* zinc tin sulfide (Zn2SnS4) in I-4, no. 82, (001) surface: r2SCAN surface energy per unit area 0.56 J/m^2
* Ca6GeO8 in Fm-3m, no. 225, (211) surface: r2SCAN surface energy per unit area 1.38 J/m^2
* BaCu3Si2 in Cmcm, (110) surface: r2SCAN surface energy per unit area 0.72 J/m^2
* α-Si3Ta5, (213) surface: r2SCAN surface energy per unit area 2.45 J/m^2
* neodymium gallium antimonide (NdGaSb2) in I-42d, no. 122, (114) surface: r2SCAN+rVV10 surface energy per unit area 0.86 J/m^2
* PdSbTe in P2_13, no. 198, (100) surface: r2SCAN surface energy per unit area 0.43 J/m^2
* orthorhombic La2CoO4 in Cmce, (100) surface: r2SCAN surface energy per unit area 0.96 J/m^2
* bismuth indium telluride (Bi2InTe4) in R-3m, no. 166, (0001) surface: LDA surface energy per unit area 0.18 J/m^2
* OP2Zr6 in C2/m, no. 12, (100) surface: r2SCAN surface energy per unit area 1.77 J/m^2
* Pb2WO5 in C2/m, (11-1) surface: r2SCAN+rVV10 surface energy per unit area 0.43 J/m^2
* MnCo7 intermetallic in Im-3m, no. 229, (110) surface: r2SCAN surface energy per unit area 2.42 J/m^2
* PtO in P42/mmc, (110) surface: r2SCAN surface energy per unit area 1.39 J/m^2
* hafnium aluminum nitride (Hf3AlN) in Cmcm, no. 63, (130) surface: r2SCAN+rVV10 surface energy per unit area 2.19 J/m^2
* Na16PRb8Sb7Se32 in I-42m, no. 121, (100) surface: r2SCAN surface energy per unit area 0.26 J/m^2
* titanium indium nitride (Ti4InN) in Cmcm, no. 63, (021) surface: r2SCAN surface energy per unit area 1.82 J/m^2
* cesium tin telluride (Cs3SnTe3) in C2/c, no. 15, (11-1) surface: r2SCAN+rVV10 surface energy per unit area 0.26 J/m^2
* GdAl3 in P63/mmc, (20-21) surface: r2SCAN surface energy per unit area 1.31 J/m^2
* ScIn7Si8O28 in C2, (11-2) surface: r2SCAN surface energy per unit area 1.35 J/m^2
* CeNiPb intermetallic in F-43m, no. 216, (100) surface, no spin: r2SCAN (remark: may be polar) surface energy per unit area 1.15 J/m^2
* tantalum sulfide (Ta3S4) in P6_3/m, no. 176, (12-30) surface: r2SCAN surface energy per unit area 0.95 J/m^2
* ilmenite-type MgO3Si, (2-1-13) surface: r2SCAN surface energy per unit area 1.26 J/m^2
* A-site-ordered perovskite CaCu3O12Ru4, (321) surface: r2SCAN surface energy per unit area 1.52 J/m^2
* Hf4N5 in C2/m, (001) surface: r2SCAN surface energy per unit area 1.61 J/m^2
* scandium vanadium oxide (ScVO4) in P2/c, no. 13, (010) surface: r2SCAN surface energy per unit area 0.30 J/m^2
* Ti3V in Immm, (010) surface: r2SCAN surface energy per unit area 1.94 J/m^2
* BSbSi2 in I-42d, no. 122, (103) surface: r2SCAN surface energy per unit area 1.19 J/m^2
* HfNi4Au intermetallic in F-43m, no. 216, (111) surface, no spin: PBEsol surface energy per unit area 2.36 J/m^2
* HfTa4Mo5 in P4/mmm, (110) surface: r2SCAN surface energy per unit area 2.70 J/m^2
* titanium beryllium tin arsenide (TiBe8Sn7As16) in I-4, no. 82, (211) surface: r2SCAN surface energy per unit area 0.91 J/m^2
* scandium indium oxide (ScInO3) in R-3, no. 148, (01-12) surface: r2SCAN surface energy per unit area 1.33 J/m^2
* Pd3Ag5 intermetallic in R-3m, no. 166, (21-31) surface: r2SCAN surface energy per unit area 1.29 J/m^2
* B4S7Sr in Pmn2_1, no. 31, (101) surface: r2SCAN (remark: may be polar) surface energy per unit area 0.53 J/m^2